compound & symmetry & case & functional & remark & result \\
\hline
Ce$_{3}$CI$_{5}$ & P$\bar{1}$ & (010) face, I-terminated, with I and CeI beneath & r²SCAN & - & m$_{loc}$ of the uppermost Ce sites 1.14 μ_B \\
GeS & P4/nmm & (103) surface, ending in S over Ge & r2SCAN+rVV10 & - & S surface-atom displacement along the outward normal, referenced to the slab center 0.14 Å \\
inverse spinel MgFe$_{2}$O$_{4}$ & Imma & (110) face, terminated by half a layer of Fe, with MgFeO$_{4}$ beneath, from the bulk band edges & r2SCAN+U & - & CBM depth below vacuum 3.77 eV \\
Y$_{2}$O$_{2}$Te & I4/mmm & chlorine substitutional on oxygen, growth conditions giving the lowest defect formation energy & r2SCAN with HSE06 band edges & - & energy of formation for net charge +1 with the electron chemical potential at the VBM 0.39 eV; energy of formation for net charge 0 with the electron chemical potential at the VBM 1.99 eV \\
Ga$_{5}$As$_{3}$S$_{3}$ & Pmm2 & sulfur antisite on the arsenic site, multiplicity 1, Wyckoff letter c, fractional position 0.5, 0, 0.26 & r2SCAN with HSE06 band edges & - & (+1/0) donor level above the valence band 1.69 eV; (+1/0) donor level below the conduction band 0.02 eV \\
Pt$_{2}$Al$_{3}$ & P$\bar{3}$m1 & neutral platinum vacancy defect, at the Pt-rich extreme & r²SCAN & - & unrelaxed formation energy E$_{f}$ 3.54 eV; Δμ$_{tot}$ 0.0 μ_B \\
Be$_{4}$Te$_{3}$Se & P$\bar{4}$m2 & (100) face, Be$_{2}$TeSe-terminated, with Be$_{2}$Te$_{2}$ beneath, from the bulk band edges & r²SCAN & - & E$_{vac}$ − E$_{VBM}$ 5.42 eV \\
beta-Ga$_{2}$O$_{3}$ & C2/m & pair made of an iron substitutional on gallium and a sulfur substitutional on oxygen & PBE0 & Fe_Ga–S_O(+6) may not be converged; Fe_Ga–S_O(+5) may not be converged; the host may rearrange around Fe_Ga–S_O(+5); the host may rearrange around Fe_Ga–S_O(+6) & (+6/+5) transition level above the valence band 0.84 eV \\
Sr3Ge2B6O16 & P-1 & N on O's site, site 2i at 0.29 0.96 0.69, in the growth that favours it most & r2SCAN with HSE06 band edges & - & ΔH$_{f}$ (E$_{F}$ = E$_{VBM}$ + E$_{g}$/2) 2.16 eV \\
GdTl & P4/mmm & (001) face, terminated by half a layer of Gd, with Tl beneath & r²SCAN & - & Gd surface-atom displacement along the outward normal, referenced to the slab center -0.47 Å \\
YCu3O4 & Pm-3n & (110) surface, ending in CuO2 over Cu & r²SCAN & - & workfunction 6.18 eV \\
V$_{2}$O$_{5}$ & C2/m & nitrogen substitutional on oxygen, Wyckoff position 4i (0.32, 0, 1.0) & HSE06 & - & (+3/+2) triple donor level above the valence band 1.85 eV; (+3/+2) triple donor level below the conduction band 1.29 eV \\
sillenite-type Bi$_{12}$SiO$_{20}$ & - & nickel substitutional on bismuth & r2SCAN with HSE06 band edges & - & (+1/0) donor level above the valence band 0.22 eV; (+1/0) donor level below the conduction band 3.39 eV; (0/−1) acceptor level above the valence band 1.19 eV; (0/−1) acceptor level below the conduction band 2.42 eV; (−1/−2) double acceptor level above the valence band 2.92 eV; (−1/−2) double acceptor level below the conduction band 0.69 eV \\
KAsF$_{6}$ & R$\bar{3}$m & (11$\bar{2}$0) face, terminated by 2 F, with KAsF$_{2}$ beneath, from the bulk band edges & HSE06 & - & E$_{vac}$ − E$_{VBM}$ 11.24 eV \\
B2 TiCo & - & (111) face, terminated by half a layer of Co, with Ti beneath & r²SCAN & - & Co surface-atom displacement along the outward normal, referenced to the slab center -0.51 Å \\
Li$_{8}$N$_{2}$Se & I4$_{1}$md & carbon substitutional on nitrogen, growth conditions giving the lowest defect formation energy & r2SCAN with HSE06 band edges & - & ΔH$_{f}$ (E$_{F}$ = E$_{VBM}$ + E$_{g}$/2) 2.13 eV \\